Simulation summary

## MoC/2.8 nm HfO2/0.7 nm SiO2 gate stack (cap plane: 1 Al, O-plane vacancies: 3, contact-plane vacancies: 4)
drift-diffusion with the PBEsol/HSE06 barrier results
threshold voltage: 0.745 V
channel charge: 0.0682 10¹²/cm²

## příbramite (copper antimony diselenide)
PBE results
density: 5.80 g/cm³
energy above competing phases: -2 meV/atom
cohesive energy: 3.07 eV/atom

## ThN2H2 in P21/m
r2SCAN+rVV10 results
density: 7.25 g/cm³
energy above competing phases: 40 meV/atom
cohesive energy: 5.18 eV/atom
measured: ThN2H2 (R-3m): density = 6.97 g/cm³ (powder, directly measured, not X-ray)

## NiRhP in #129
r2SCAN+rVV10 results
formation energy: -0.72 eV/atom

## Si wafer with 1×10¹⁸ atoms/cm³ In in the bulk and 1×10²¹ atoms/cm³ As initially in the top 35 nm after a 1250 °C, 0.02 s drive-in
VASP (LDA) results
drive-in: 5.23 nm
sheet resistance: 160 Ω/sq
slope at the junction: 0.628 nm/decade
active dopant at the surface: 22.7 10¹⁹ cm⁻³

## Tl2Mo9S11 in R-3c
r2SCAN results
theoretical band gap: 0.00 eV

## Li2AlON in #186
r2SCAN results
formation energy: -1.79 eV/atom

## GeO2 doped with aluminum (10^15.3 cm⁻³) and silicon (10^17.8 cm⁻³) and annealed at 950 °C following growth at 1000 °C in 10^0 bar of hydrogen with anion share 1
HSE (33% exact exchange) with charged-cell correction results
remark: hydrogen from H2 or its compound with the anion, whichever gives it the lower chemical potential
acceptor level: 0.692 eV

## ThNCl in R-3m
r2SCAN+rVV10 results
volume: 22.0 Å³/atom

## Th3Ga4 in #115
PBE results
volume: 24.4 Å³/atom

## Gd3Y2Pt2Ge in I-42m
r2SCAN results
largest atomic moment: 7.17 μB
magnetisation: 0.00 T
size of the spin polarisation at Fermi level: 0.0 %
lead of parallel spins over the best other order: -4 meV per magnetic atom

## AgBiI4 in P2/m
r2SCAN+rVV10 results
volume: 37.8 Å³/atom

## NbRh4 in #87
PBE results
volume: 14.7 Å³/atom

## GaAlPSe in P-3m1
optB86b-vdW results
formation energy: -0.61 eV/atom

## Ba(OH)Br·2H2O in #129
DD-r2SCANH with spin-orbit coupling results
theoretical band gap: 7.89 eV

## Pr4MgNi in F-43m
r2SCAN results
remark: 4f levels left out
theoretical band gap: 0.00 eV